{"compound": "near-interfacial (V_O + NH) defect in a-SiO2/a-InGaZnO4 heterostructure model 2", "system": "a-InGaZnO4 side of interface 2, d = 1.3 Å", "method": "r²SCAN", "remark": "one site in one model; shallow levels aren't counted; the passivant doesn't stay bonded at the defect; includes a wider rearrangement of the stack; its depth differs with its charge", "preferred charge state for a Fermi level at the valence band top of amorphous InGaZnO4 [e]": 4, "equilibrium defect charge in the n-type limit, EF = EC of amorphous InGaZnO4 [e]": 0.00}
{"compound": "O vacancy decorated with NH near the interface of amorphous Al2O3 on amorphous InGaZnO4", "system": "a-InGaZnO4 side of interface 1, d = 1.5 Å", "method": "TASK", "remark": "one site in one model; shallow levels aren't counted; the passivant doesn't stay bonded at the defect; includes a wider rearrangement of the stack", "preferred charge state for a Fermi level at the valence band top of amorphous InGaZnO4 [e]": 4, "equilibrium defect charge in the n-type limit, EF = EC of amorphous InGaZnO4 [e]": 0.00}